Formula; Symmetry; Case; Theory; Remark; Result; observed
AuBr; Fddd, No. 70; bromine-site tellurium, under +2% of biaxial strain in the (110) plane, 1 in 16; DFT-PBE; -; "a-axis lattice constant 9.254 Å; cell length b 10.14 Å; lattice parameter c 11.09 Å; mean dopant-site bond length (CN = 2) 2.535 Å; volume change per atom 0.394 %"; -
Zn2MgO3; Cm, No. 8; neutral magnesium-site vacancy (site 1 of 2), 36-atom cell, from the pure elements; PBEsol+D3; doubtful: it includes the strain energy of another functional's geometry; E_f 8.94 eV; -
rocksalt SrO; -; (001) surface plane, 7.8 Å film; rigid-ion Morse (force field); -; surface energy per unit area 0.59 J/m2; -
GaAlCo6Fe4; I4/mmm, No. 139; -; PET-OMat-S (machine-learned potential); -; "GH 83.66 GPa; Hill-averaged Young's modulus 216.1 GPa; highest Gamma-point phonon wavenumber of the calculated cell 328.2 cm^-1; ΔE_mix vs. P4/mmm Fe2Co3Al and P4/mmm Fe2Co3Ga -0.146 meV/atom"; -
CuPt-ordered In2AsSb; R3m; (11-20) surface, 4.5 Å film; DFT-PBEsol; -; surface energy per unit area 0.39 J/m2; -
α-MoSi2; I4/mmm, No. 139; silicon-site gallium, 1 in 18; DFT-PBE; doubtful; mean density of states in a window of roughly ±0.4 eV centred on EF 0.172 states/eV per atom; -
Zr3Ti2VC6; C2/m; (010) surface, 9.6 Å film; DFT-r2SCAN; -; work function 3.11 eV; -
SnPbO3; Cmcm, No. 63; (110) surface plane, 12.4 Å film; DFT-r2SCAN; -; valence band maximum below the vacuum level 5.61 eV; -
ordered Ge0.5Si2.5N4; Pm, No. 6; neutral native germanium interstitial, 28-atom cell; DFT-PBE; -; largest displacement of a host atom 0.143 Å; -
Mg2Ge3O8; C2/m, No. 12; (100) surface plane, 14.6 Å film; DFT-PBEsol; -; valence band maximum below the vacuum level 5.50 eV; -
Nb3TaGa4O16; I-42m, No. 121; -; DFT-PBEsol; -; electron band mass 0.54 m0; -
ordered Ga0.2Al0.8P; Imm2, No. 44; -; PET-OMAD-S+D3(BJ) (machine-learned potential); -; lowest optical phonon frequency at Γ (imaginary shown as negative) 84.90 cm^-1; -
B2 AlNi; Pm-3m, No. 221; neutral boron at an interstitial site, 32-atom cell, Al-rich; PET-MAD-S 1.6 (machine-learned potential); -; E_f 3.04 eV; -
TaBiO4; I41/amd, No. 141; (110) surface plane, 7.9 Å film; HSE06@PBE; -; electron affinity χ 3.88 eV; -
W2Si3C5; P3m1, No. 156; -; DFT-PBEsol; -; ΔEf 0.20 eV/atom; -
ZnZrHf; -; (110)-oriented slab, about 9 Å thick; RPBE; -; work function 3.98 eV; -
rocksalt MgSe; -; (110) surface plane, 3.9 Å film; WC; doubtful: it includes the strain energy of another functional's geometry; surface energy per unit area 0.58 J/m2; -
AlGa3PAs3; R3m, No. 160; (11-20) surface plane, 9.9 Å film; DFT (LDA); doubtful: it includes the strain energy of another functional's geometry; surface energy per unit area 0.87 J/m2; -
ordered Cd0.5Zn0.5Te; R3m, No. 160; (11-20) surface plane, 4.4 Å film; DFT-PBEsol; -; valence band maximum below the vacuum level 5.40 eV; -
Gd8O8Se3S; P-3m1, No. 164; -; DFT-PBE; -; "largest atomic spin magnetic moment 6.771 μ_B; ΔE_mix vs. P-3m1 Gd2O2Se and P-3m1 Gd2O2S 3.461 meV/atom"; -
Pt; Fm-3m; -; MEAM (force field); -; "GH 66.23 GPa; Hill-averaged Young's modulus 184.6 GPa; elastic stiffness constant C11 358.6 GPa; elastic stiffness constant C12 254.6 GPa; elastic stiffness constant C44 77.83 GPa"; shear modulus 60.9 GPa (annealed), Young's modulus 169 GPa (fcc, 293 K, dynamic), C11 347 GPa (fcc), C12 251 GPa (cubic, single crystal, 298 K), C44 76.5 GPa (fcc)
Ga3Al2Sb5; Imm2; (100) surface, 4.3 Å film; DFT-PBE; -; valence band maximum below the vacuum level 4.73 eV; -
InSc5N6; Cmmm, No. 65; scandium-site titanium (site 1 of 3), 1 in 10; DFT-r2SCAN; -; "calculated largest Eg near the Fermi energy 0.460 eV; calculated HOMO-LUMO gap 0.000 eV"; -
YLaSi; I4/mmm, No. 139; -; DFT-PBEsol; -; "a-axis lattice constant 4.445 Å; lattice parameter c 16.26 Å; density ρ 5.291 g/cm³; average distance from each atom to its closest neighbor 3.063 Å; shortest interatomic distance 3.028 Å"; -
W3TaS6Te2; P3m1, No. 156; neutral tellurium-site vacancy (next to 3 W), 36-atom cell; PBE+D3(BJ); doubtful; mean density of states in a window of roughly ±0.4 eV centred on EF 0.268 states/eV per atom; -
Mo2W2S5Se3; -; two-dimensional structure; LAK; -; "calculated largest Eg near the Fermi energy 1.768 eV; calculated HOMO-LUMO gap 1.768 eV"; -
ordered SnS0.5Te0.5; R-3m, No. 166; (11-20) surface plane, 4.3 Å film; DFT-HSE06; -; calculated band gap 1.63 eV; -
rhombohedral FeBiO3; -; neutral iron antisite on the bismuth site, 30-atom cell; DFT-PBE; -; "average outward displacement of the defect's nearest neighbors -0.234 Å; largest displacement of a host atom 0.430 Å"; -
willemite-II Si3N4; I-43d; neutral N interstitial, 28-atom cell, N-rich; r2SCAN+rVV10; doubtful: it includes the strain energy of another functional's geometry; E_f 4.94 eV; -
thortveitite-type Y2Si2O7; -; silicon-site bismuth, 1 in 6; DFT-PBEsol; -; "net spin magnetic moment per cell 0.999 μ_B; largest atomic spin magnetic moment 0.289 μ_B"; -
ordered InP0.5Sb0.5; R3m, No. 160; indium-site cadmium (next to 1 P and 3 Sb), 12.5% Cd; DFT-PBE; -; "a-axis lattice constant 4.389 Å; lattice parameter c 22.26 Å; mean dopant-site bond length (CN = 4) 2.721 Å; volume change per atom -1.160 %"; -
Mg2Al5; I4/mmm; Ag substituting for Mg, 1 in 10; MACE-MPA-0 (machine-learned potential); -; substitutional energy -0.18 eV; -